Calculated properties

trigonal Mg₅CdS₅Se (P3m1, no. 156); r²SCAN; theoretical smallest direct gap: 2.846 eV
MgMn2B2 (I4/mmm); HSE06 (remark: doubtful: it relaxed to a cell whose proportions differ from the given one's by over 8%); volume: 12.4 Å³ per atom
tetragonal Mn₃W₅ (I4/mmm, no. 139); PBEsol+DMFT; largest lasting moment of a d shell in the paramagnet: 0.849 μB; largest instantaneous moment of a d shell: 2.078 μB; mass enhancement of the quasiparticles: 1.670
NiPdIn2 (Pmmm), P4/mmm order; HSE12s (remark: doubtful: it includes the strain energy of another functional's geometry); energy relative to the Pmmm order: 15.60 meV/atom
orthorhombic MgSiN₂, at 6 GPa; HSE06; longest distance from Mg to its first shell of neighbours: 2.092 Å; change in volume: -2.935 %
ReWZr2S8 (P3m1); r²SCAN-L; density of states within about 0.4 eV of the Fermi level: 0.365 states/eV per atom
monoclinic Cu₉Au₂PtNi₃ (Cm, no. 8); EAM (force field); volume: 12.7 Å³ per atom
monoclinic HfCd₃Se₂Br₆ (P2₁/c, no. 14); PET-OMat-S (machine-learned potential); bulk modulus: 17 GPa
orthorhombic VNb₄B₆ (Cmmm, no. 65); r²SCAN; lattice constant a: 3.121 Å; lattice constant b: 22.59 Å; lattice constant c: 3.262 Å; density: 7.038 g/cm³; mean distance to the nearest neighbour: 2.057 Å
LaZrAgN (Cmcm), -2% biaxial strain in the (100) plane; r²SCAN; density of states within about 0.2 eV of the Fermi level: 0.580 states/eV per atom; energy relative to the unstrained cell: 10.99 meV/atom; mean in-plane stress, positive in tension: -4.339 GPa
monoclinic Co₄V₃TaGe₄ (Cc, no. 9); r²SCAN; density of states within about 0.4 eV of the Fermi level: 0.710 states/eV per atom; energy relative to the Pm order: 2.634 meV/atom
Mg4ZnSeTe4 (Cm), +0.75% biaxial strain in the (001) plane; HSE06; mean electron mass: 0.18 electron masses
monoclinic Sn₂TaS₂Se₄ (C2/m, no. 12); rev-vdW-DF2; energy of formation: -0.52 eV per atom
hexagonal RuWTi₂N₄ (P-6m2, no. 187); r²SCAN-L; density of states within about 0.2 eV of the Fermi level: 0.569 states/eV per atom
orthorhombic ZnCu₂SiS₂Se₂ (Fmm2, no. 42), at 4 GPa; HSE06; lattice constant a: 7.432 Å; lattice constant b: 7.582 Å; lattice constant c: 10.71 Å; density: 4.870 g/cm³; mean distance to the nearest neighbour: 2.224 Å; shortest distance from Zn to its first shell of neighbours: 2.358 Å
hexagonal Hf₂S (P6₃/mmc, no. 194), +0.75% [0001]/[11-20] shear strain; r²SCAN; theoretical band gap: 0.00 eV
orthorhombic CoMo₂Ti (Imm2, no. 44), ↑↓↑↓ spin order; r²SCAN (remark: doubtful); energy relative to the parallel start: 13.44 meV per Co atom
tetragonal RhPt₄ (I4/m, no. 87); r²SCAN; density of states within about 0.2 eV of the Fermi level: 1.801 states/eV per atom
trigonal InB₇P₆As₂ (P3m1, no. 156), (0001) in-plane biaxial strain of +1.6%, no out-of-plane cell relaxation; LDA; theoretical band gap: 0.00 eV
rhombohedral TaLaSr₂O₆ (R-3, no. 148); PBEsol; mean electron mass: 0.67 electron masses
trigonal ordered SnS₁.₂₅Te₀.₇₅ (P3m1, no. 156), +2% uniaxial strain parallel to [1-100]; r²SCAN+D3(BJ); mean transverse strain: -0.616 %
tetragonal ordered InAs₀.₅P₀.₅ (P4/mmm, no. 123), +0.75% [001]/[110] shear strain; HSE06; theoretical band gap: 0.00 eV
Hf2PdNi3Al2 (P3m1); optPBE-vdW (remark: doubtful: it includes the strain energy of another functional's geometry); energy of formation: -0.67 eV per atom
C12H12Br2Cl2CuN2 (P-1), +3% biaxial strain in the (001) plane; PBEsol+DMFT; largest lasting moment of a d shell in the paramagnet: 0.207 μB; largest instantaneous moment of a d shell: 0.491 μB